First-principles data

Ba2Pd3AgIn4 (space group C222) by DFT-LDA → density of electronic states g(E) within roughly 0.4 eV on either side of the Fermi level 0.585 states/eV per atom
GeSi6C (space group Amm2) by GFN1-xTB (tight binding) → density of electronic states g(E) within roughly 0.4 eV on either side of the Fermi level 0.177 states/eV per atom
Mg2Hf2Pt3 (space group R3m), Pb substituting for Mg (13-fold site), 1 in 8 by optB88-vdW → density of electronic states g(E) within roughly 0.4 eV on either side of the Fermi level 0.451 states/eV per atom
NaCl-type gallium telluride, point defect Bi_Ga, 1/27 substitution by DFT-LDA (remark: doubtful) → density of electronic states g(E) within roughly 0.4 eV on either side of the Fermi level 0.454 states/eV per atom
Mg2HfGa5 (space group P-1), neutral point defect V_Hf, 32-atom supercell by HSE → density of electronic states g(E) within roughly 0.4 eV on either side of the Fermi level 0.316 states/eV per atom
hP16-tungsten triboride, point defect O_B, 1/36 substitution by r²SCAN → density of electronic states g(E) within roughly 0.4 eV on either side of the Fermi level 0.130 states/eV per atom
BaAuZn2Ge (space group I4mm), point defect Ag_Au, 1/5 substitution by DFT-LDA → density of electronic states g(E) within roughly 0.4 eV on either side of the Fermi level 0.387 states/eV per atom
CoPtPdCu (space group P4mm), point defect Ni_Co, 1/8 substitution by r2SCAN+rVV10 → density of electronic states g(E) within roughly 0.4 eV on either side of the Fermi level 0.691 states/eV per atom, spin polarization near E_F -52.55 %, largest on-site spin moment 2.295 μ_B
SrYPb6 (space group Fm-3m), point defect Ag_Pb, 1/24 substitution by MS1 → density of electronic states g(E) within roughly 0.4 eV on either side of the Fermi level 0.427 states/eV per atom
Sc2TiN3 (space group I4/mmm), B substituting for N (next to 5 Sc and 1 Ti), 1 in 15 by SCAN+rVV10 → density of electronic states g(E) within roughly 0.4 eV on either side of the Fermi level 0.171 states/eV per atom
V2MnSn3Si3 (space group C2) by GGA-PBEsol → density of electronic states g(E) within roughly 0.4 eV on either side of the Fermi level 0.513 states/eV per atom, spin polarization near E_F -19.58 %, largest on-site spin moment 1.398 μ_B
InFeGa (space group Cmcm) by GGA-PBEsol → density of electronic states g(E) within roughly 0.4 eV on either side of the Fermi level 1.009 states/eV per atom, spin polarization near E_F -12.88 %, largest on-site spin moment 0.169 μ_B